{"formula": "unmodified molybdenum (110)", "case": "ordered monolayer of the amine C6H7N (R-NH2 → RNH2*, R = phenyl), 3.58 molecules per nm², 1 per cell", "xc": "optB88-vdW on rev-vdW-DF2 geometries", "remark": "not checked against measurements", "reaction energy per molecule (from the uncoated surface and the gas, negative if favourable) [eV]": -1.41}
{"formula": "bare m-HfO2(-111) surface", "case": "ordered monolayer of the thiol C6H6S (R-SH → RS* + H*, R = phenyl, H* on a surface anion), 4.58 molecules per nm², 2 per cell", "xc": "rev-vdW-DF2", "remark": "not checked against measurements; protons moved, so the layer isn't quite the equation's product", "reaction energy per molecule (from the uncoated surface and the gas, negative if favourable) [eV]": -1.33, "reaction energy per area (from the uncoated surface and the gas, negative if favourable) [eV/nm²]": -6.1}
{"formula": "bare Ru(0001)", "case": "ordered monolayer of the amine C4H11N (R-NH2 → RNH2*, R = butyl), 4.54 molecules per nm², 2 per cell", "xc": "optB88-vdW on rev-vdW-DF2 geometries", "remark": "not checked against measurements", "reaction energy per molecule (from the uncoated surface and the gas, negative if favourable) [eV]": -1.39}
{"formula": "bare Cu(111)", "case": "ordered monolayer of the carboxylic acid C11H5F17O2 (R-COOH → RCOO* + ½ H2, R = 1H,1H,2H,2H-perfluorodecyl), 2.6 molecules per nm², 1 per cell", "xc": "optB88-vdW on rev-vdW-DF2 geometries", "remark": "not checked against measurements", "reaction energy per molecule (from the uncoated surface and the gas, negative if favourable) [eV]": -1.55}
{"formula": "bare α-Al2O3(0001)", "case": "ordered monolayer of the amine C10H6F17N (R-NH2 → RNH2*, R = 1H,1H,2H,2H-perfluorodecyl), 3.41 molecules per nm², 2 per cell", "xc": "optB88-vdW on rev-vdW-DF2 geometries", "remark": "not checked against measurements", "reaction energy per molecule (from the uncoated surface and the gas, negative if favourable) [eV]": -2.88}
{"formula": "unmodified tungsten (110)", "case": "ordered monolayer of the sulfonic acid C6H6O3S (R-SO3H → RSO3* + ½ H2, R = phenyl), 4.72 molecules per nm², 2 per cell", "xc": "BEEF-vdW on rev-vdW-DF2 geometries", "remark": "not checked against measurements", "reaction energy per molecule (from the uncoated surface and the gas, negative if favourable) [eV]": -2.29, "work function of the uncoated surface [eV]": 5.05}
{"formula": "(101)-oriented α-cristobalite SiO2 with 4.9 × 10¹⁴ single ≡Si-OH groups per cm²", "case": "ordered monolayer of the aminosilane C15H35NSi (O-H* + R-SiMe2(NMe2) → O-SiMe2R* + HNMe2, R = undecyl), 2.45 molecules per nm², 2 per cell", "xc": "BEEF-vdW on rev-vdW-DF2 geometries", "remark": "not checked against measurements", "reaction energy per molecule (from the uncoated surface and the gas, negative if favourable) [eV]": -1.55}
{"formula": "unmodified cobalt (0001)", "case": "ordered monolayer of the phosphonic acid C12H27O3P (R-PO(OH)2 → RPO3* + H2, R = dodecyl), 3.81 molecules per nm², 1 per cell", "xc": "BEEF-vdW on rev-vdW-DF2 geometries", "remark": "not checked against measurements", "reaction energy per molecule (from the uncoated surface and the gas, negative if favourable) [eV]": -1.24, "work function of the uncoated surface [eV]": 5.14}